Calculated properties

Crystal	Case	Functional	Remark	Molecular E_ads, negative for exothermic adsorption [eV]
OH-terminated amorphous SiO₂ (4.1 OH nm⁻²)	tetrakis(dimethylamido)molybdenum adsorbed on a full inhibitor layer of (dimethylamino)trimethylsilane (bound by SiMe3(NMe2) + H* → SiC3H9* + C2H7N; 2.8 per nm²), less one molecule per cell,, A = 1.45 nm² per cell	r2SCAN+rVV10	not checked against measurements; one patch of a glass that a learned potential made; the slab has a lower form	-0.70
amorphous Al2O3 with 7.2 OH per nm², carrying the product of O-H* + Mo(NMe2)4 → O-Mo(NMe2)3* + HNMe2	H2 adsorbed, 1.11 nm² cell	optB88-vdW//r2SCAN+rVV10	not checked against measurements; a structure isn't fully relaxed; its electronic state is in doubt; one patch of a glass that a learned potential made; the precursor's own reaction is doubtful; the slab has a lower form	0.01
non-crystalline Si₃N₄ with 4.3 surface NH₂ and 4.3 surface NH per square nanometer	RuO4 adsorbed on a full inhibitor layer of methanesulfonic acid (bound by MeSO3H + NH2* → CH3SO3* + NH3; 3.4 per nm²), A = 1.16 nm² per cell	r2SCAN+rVV10	not checked against measurements; one patch of a glass that a learned potential made; the slab has a lower form	-0.63
amorphous HfO2 with 6.7 OH per nm²	(cyclopentadienyl)tris(dimethylamido)hafnium adsorbed on a full inhibitor layer of trichloro(propyl)silane (bound by Si(nPr)Cl3 + H* → SiC3H7Cl2* + HCl; 2.5 per nm²), less one molecule per cell,, 1.19 nm² cell	HSE06-D3(BJ)//r2SCAN+rVV10	not checked against measurements; one patch of a glass that a learned potential made	-1.25
clean (111) surface of copper	H2O adsorbed on a full inhibitor layer of pyridine (bound by pyridine → C5H4N* + ½ H2; 4.7 per nm²), A = 1.48 nm² per cell	r2SCAN+rVV10	this method missed its lab check on layers' densities and losses	-0.36
pristine TiN(100)	tricarbonyl(2,3-dimethylbutadiene)ruthenium adsorbed on a full inhibitor layer of trimethoxy(propyl)silane (bound by Si(nPr)(OMe)3 → SiC5H13O2* + CH3O*; 1.7 per nm²), less one molecule per cell,, A = 1.78 nm² per cell	r2SCAN+rVV10	not checked against measurements	-1.71
clean (110) surface of tungsten	methoxo(methyl)bis(methylcyclopentadienyl)hafnium adsorbed on a full inhibitor layer of aniline (bound by aniline → C6H6N* + ½ H2; 2.0 per nm²), less one molecule per cell,, A = 1.48 nm² per cell	rev-vdW-DF2//r2SCAN+rVV10	not checked against measurements	-1.58
OH-covered Cu₂O(100) (5.6 bridging OH per nm²), a model for native Cu oxide	HfCl4 adsorbed on a full inhibitor layer of ethanol (bound by EtOH + OH* → C2H5O* + H2O; 5.6 per nm²), A = 1.43 nm² per cell	r2SCAN+rVV10	not checked against measurements	-0.36
clean (0001) surface of ruthenium	tris(dimethylamino)silane adsorbed on a full inhibitor layer of (dimethylamino)trimethylsilane (bound by SiMe3(NMe2) → SiC5H14N* + ½ H2; 1.9 per nm²), less one molecule per cell,, A = 1.57 nm² per cell	optB88-vdW//r2SCAN+rVV10	not checked against measurements	-1.55
clean (110) surface of molybdenum	aniline adsorbed, A = 1.12 nm² per cell	r2SCAN+rVV10	-	-3.47